{"formula": "atomic O adsorbed on Mo/Si-terminated tetragonal MoSi2(110)", "xc": "rev-vdW-DF2", "shortest bond from adsorbate O to surface Si [Å]": 1.82, "shortest bond from adsorbate O to surface Mo [Å]": 2.24}
{"formula": "HCOOH adsorbed on bare NiSi(010), in the setting Pnma, whose b is the shortest axis", "case": "coverage 0.89 per nm², intact", "xc": "vdW-DF2", "remark": "the thin slab distorts; the surface is metastable, as it has a lower form", "shortest bond from adsorbate O to surface Si [Å]": 1.71}